Simulation summary

r2SCAN predicts that Si at the Σ3 (112)[1-10] symmetric tilt grain boundary (coherent twin) in bcc W (substituting for W, 1.36 solute atoms per nm²) has a shortest Si-W distance of 2.66 Å, a Bader charge of the Si solute of -0.43 e and an expansion normal to the boundary, relative to the clean one of -0.04 Å.